DFT results

RPBE run on oxygen vacancy near the interface of silicon (001) with SiO2, 0.0 Å into the Si from interface 1, total charge 0, reaction: Si-Si + HF → Si-F + H-Si (remark: one path at one site in one model; an end point may not be fully relaxed; the path dips below its start; the reactants have a lower arrangement; not checked against measurements) finished: ΔEIS vs. neutral site + HF(g) = 0.44 eV